Formula & Case & Method & Remark & E$_{B}$(In 3d) − ⟨E$_{B}$(In 3d, defect-free film)⟩ [eV] \\
\hline
amorphous InGaZnO$_{4}$ generated with a cooling rate of 3 K/ps & In atom (with a share of the trapped electrons; neighbours O at 2.06, 2.11, 2.14 and 2.25 Å; nearest metal Ga at 2.77 Å; 1.98 Å from the defect) at an O vacancy (charge 0; the missing O was bonded to 2 In, 1 Ga and 1 Zn; nearest metals Ga at 1.5 Å, Zn at 1.8 Å, In at 2.0 Å, In at 2.5 Å and Zn at 3.3 Å) & LAK ΔSCF on r²SCAN geometries & not checked against measurements; a learned potential made the glass & -0.20 \\